First-principles data

## bare Rh(111), reaction RuO4 → RuO3* + O* (dissociative adsorption), 0.99 nm² cell
RPBE//r2SCAN+rVV10 results
remark: not checked against measurements; its electronic state is in doubt; r2SCAN+rVV10's magnetism here may be an artefact
adsorption energy before reaction (negative if bound): -1.64 eV
reaction energy (from the separated reactants to the product): -1.79 eV
reaction energy (from the separated reactants to the product, at the best site found): -2.20 eV

## cubic diamond (C), Mg–Si defect pair (MgC–SiC), in its lowest form at each charge
DD-r2SCAN results
relaxation volume (charge +1, Fermi level at the valence band top): 15.8 Å³
relaxation volume (charge +1, Fermi level at the conduction band bottom): 16.7 Å³
slope of the formation energy with tensile biaxial strain in the (001) plane (charge +1, Fermi level at the valence band top, minimum over orientations): -898 meV/%
slope of the formation energy with tensile biaxial strain in the (001) plane (charge +1, Fermi level at the valence band top, maximum over orientations): -790 meV/%
slope of the formation energy with tensile strain under uniaxial stress along [110] (charge +1, Fermi level at the valence band top, minimum over orientations): -586 meV/%
slope of the formation energy with tensile strain under uniaxial stress along [110] (charge +1, Fermi level at the valence band top, maximum over orientations): -226 meV/%